Computed values

1. C6H6BClO2 [P21/c, No. 14]: r²SCAN+rVV10 number of 2p electrons per carbon atom in filled states 2.8, occupied C 2p band center relative to the valence band maximum -4.05 eV, number of 1s electrons per hydrogen atom in filled states 0.6, occupied H 1s band center relative to the valence band maximum -5.78 eV, number of 2p electrons per boron atom in filled states 1.3, occupied B 2p band center relative to the valence band maximum -5.03 eV
2. C7H9Cl3GaN [P-1]: r²SCAN+rVV10 minimum hydrogen–carbon bond distance d_min 1.08 Å, minimum nitrogen–carbon bond distance d_min 1.34 Å, distance between nearest carbon atoms 1.39 Å, minimum nitrogen–gallium bond distance d_min 1.96 Å, minimum gallium–chlorine bond distance d_min 2.16 Å
3. O8 P2 Sr3 [Cmce, No. 64]: DFT (r2SCAN) Bader volume averaged over Sr sites 17.3 Å³, Bader volume averaged over P sites 2.8 Å³, Bader volume averaged over O sites 16.9 Å³
4. U3F12·H2O [Cm, No. 8]: r²SCAN+U saturation magnetisation μ_0M_s 0.29 T
5. Li1 Ni1 Sc1 Si1 [F-43m, No. 216]: DFT (r2SCAN) atomic volume 13.1 Å³ per atom
6. BaYCuTe2S [Cmcm]: r²SCAN+rVV10 shear modulus G 32.1 GPa, elastic modulus 79.6 GPa, Poisson's ratio 0.24, theoretical density 5.79 g/cm^3, bulk modulus under hydrostatic loading 50.8 GPa, elastic anisotropy (universal index) 0.24
7. S3 Sn1 Ta1 [Pnma, No. 62]: r²SCAN+rVV10 ΔE_f -0.88 eV atom⁻¹
8. Cr1 Ir6 W1 [P4/mmm, No. 123]: DFT (r2SCAN) volume-specific absorption cross-section σ_abs/V of a small sphere in H₂O (400–700 nm) 7.0 μm²/μm³, volume-specific absorption cross-section σ_abs/V of a small sphere in H₂O (700–1350 nm) 3.6 μm²/μm³